When diffusion of the Ti self-interstitial along the (113) twin boundary in C54 TiSi2 (with a the shortest axis and c the longest) is calculated with RPBE (remark: not checked against measurements; a path might leave an antisite behind; may depend on the cell's width), the migration barrier in the easiest direction minus the bulk's, plus the segregation energy is -1.99 eV. When diffusion of the Si self-interstitial along the coincidence interface of tetragonal MoSi2(110) with N-terminated wurtzite AlN(000-1) (4:9 surface unit cells, twist angle 0.1°, in-plane strain in AlN of -2.8% and -3.1%) is calculated with RPBE (remark: the same calculation in r2SCAN missed its lab check; an idealized interface), the migration barrier in the easiest direction minus the bulk's, plus the segregation energy is -3.66 eV.